Simulation summary

aluminum nitride(10-10), 13.5-Å-thick slab | DFT-PBEsol (remark: doubtful: it includes the strain energy of another functional's geometry) | surface energy 2.29 J/m^2
CoCuSn2(10-10) [P-3m1, trigonal], 3.4-Å-thick slab | DFT (r2SCAN) | surface energy 1.12 J/m^2
B2 HfCo [Pm-3m], (110) surface, 11.1 Å film | PET-OMat-S (machine-learned potential) | surface energy 1.52 J/m^2
cubic boron arsenide(110), 5.1-Å-thick slab | DFT-PBE | surface energy 1.49 J/m^2
RbKCl2 [R-3m], (11-20) surface, 4.5 Å film | PBE+D3(BJ) (remark: doubtful: it includes the strain energy of another functional's geometry) | surface energy 0.31 J/m^2
GeSi3O8(100) [Cmmm, orthorhombic], 9.1-Å-thick slab | DFT-PBE | surface energy 1.13 J/m^2
GaAlN2(11-20) [R3m, rhombohedral], 9.4-Å-thick slab | PET-MAD-S 1.6 (machine-learned potential) | surface energy 2.24 J/m^2
InGaAsSb(11-20) [R3m, rhombohedral], 6.4-Å-thick slab | DFT (LDA) | surface energy 0.53 J/m^2
hcp aluminum(0001) [P63/mmc, hexagonal], 4.7-Å-thick slab | PET-MAD-S 1.6 (machine-learned potential) | surface energy 0.78 J/m^2 [lab value: Al (phase not stated): mean surface energy 1.08 J/m² (at melting point)]
D019 Ni3Sn(0001), 6.3-Å-thick slab | DFT (r2SCAN) (remark: doubtful: it includes the strain energy of another functional's geometry) | surface energy 1.55 J/m^2
LaH2F(11-20) [P6/mmm, hexagonal], 4.1-Å-thick slab | DFT-PBEsol | surface energy 0.52 J/m^2
KSr2AsI2(11-20) [P-6m2, hexagonal], 4.5-Å-thick slab | PET-MAD-S 1.6 (machine-learned potential) | surface energy 0.31 J/m^2
CuAu(010) [C2/m, monoclinic], 5.5-Å-thick slab | PET-MAD-S 1.6 (machine-learned potential) | surface energy 1.28 J/m^2
SrBi2O6(11-20) [P-31m, trigonal], 11.1-Å-thick slab | vdW-DF-cx (remark: doubtful: it includes the strain energy of another functional's geometry) | surface energy 1.13 J/m^2
PdNiGe(100) [P4/nmm, tetragonal], 9.0-Å-thick slab | DFT (r2SCAN) (remark: doubtful: it includes the strain energy of another functional's geometry) | surface energy 1.64 J/m^2
Hf3WO8(010) [Cmmm, orthorhombic], 3.5-Å-thick slab | MACE-MPA-0 (machine-learned potential) | surface energy 1.32 J/m^2